First-principles data

* Pb2MgSSe2 [P3m1, no. 156], (11-20) surface plane, thickness t = 6.1 Å: sX-LDA ionisation energy 5.10 eV
* NaFr2AsBr6 [Fm-3m, no. 225], (110) surface plane, thickness t = 15.6 Å: HSE06 ionisation energy 6.66 eV
* NdBr3 [Cmcm], sheet, 2 layers: rVV10 ionisation energy 6.72 eV
* Ge6SiC [Cm, no. 8], (010) surface plane, thickness t = 9.4 Å: r²SCAN ionisation energy 4.71 eV